Simulation summary

crystal  method  result
Cmcm MgTi2O5(110) on P2/c ScNbO4(010)  r2SCAN+rVV10  ideal work of separation 1.35 J/m2; shortest film–substrate distance 2.02 Å; interface dipole Δ -0.0460 eV
Pnma Ca2Ge(100) on F-43m AlSb(111)A, fit 3  r2SCAN+rVV10 with HSE06 band edges  valence band offset ΔE_v (positive if lower in AlSb) 0.203 eV; conduction band offset ΔE_c (positive if lower in AlSb) -0.656 eV
P3121 Se(10-10)/P-4m2 InGaSb2(100) [zincblende (110)] heterostructure  r2SCAN+rVV10 with HSE06 band edges  valence band offset ΔE_v (positive if lower in InGaSb2) -0.736 eV; conduction band offset ΔE_c (positive if lower in InGaSb2) 0.727 eV
Im-3m Na(110) on top of Pmmn TaNi3(100), lattice match 4  r2SCAN+rVV10  ideal work of separation 1.57 J/m2; shortest film–substrate distance 2.66 Å; contact potential difference (CPD) -2.06 eV
C2/c Nb2O5(100)/Pcca BiGaO3(010) heterostructure  r2SCAN+rVV10 with HSE06 band edges  valence band offset ΔE_v (positive if lower in BiGaO3) -3.28 eV; conduction band offset ΔE_c (positive if lower in BiGaO3) -2.11 eV
Fm-3m Li2Te(111) on top of I4/mmm La2O2Te(101), lattice match 2  r2SCAN+rVV10  ideal work of separation 0.827 J/m2; shortest film–substrate distance 1.88 Å; interface dipole Δ 1.18 eV
4H SiC(11-20)/P21/c TaON(100) heterostructure  r2SCAN+rVV10 with HSE06 band edges  valence band offset ΔE_v (positive if lower in TaON) 1.13 eV; conduction band offset ΔE_c (positive if lower in TaON) 1.20 eV
junction between β-Al0.25In0.25Ga1.5O3 and β-Al0.25Ga1.75O3 grown on β-Al0.25Ga1.75O3(−201)  a dielectric-dependent hybrid + spin-orbit coupling  conduction band offset ΔE_c (positive if lower in β-Al0.25In0.25Ga1.5O3) 0.109 eV; calculated bandgap of β-Al0.25In0.25Ga1.5O3 5.08 eV; calculated bandgap of β-Al0.25Ga1.75O3 5.31 eV
Pnma NiSi(111) on top of Pnma TiB(001), lattice match 2  r2SCAN+rVV10  ideal work of separation 4.35 J/m2; shortest film–substrate distance 1.86 Å; contact potential difference (CPD) 0.913 eV
P3121 Te(10-10)/P42/mnm TiO2(100) heterostructure  r2SCAN+rVV10 with HSE06 band edges  valence band offset ΔE_v (positive if lower in TiO2) 3.07 eV; conduction band offset ΔE_c (positive if lower in TiO2) 0.103 eV
Cmc21 Bi2GeO5(100)/P63mc MgTe(11-20) heterostructure  r2SCAN+rVV10 with HSE06 band edges  valence band offset ΔE_v (positive if lower in MgTe) -1.90 eV; conduction band offset ΔE_c (positive if lower in MgTe) -1.48 eV
Pm-3m RbMnF3(111) on top of 4H SiC(10-10)  r2SCAN+rVV10  ideal work of separation 1.93 J/m2; shortest film–substrate distance 1.63 Å; interface dipole Δ 0.344 eV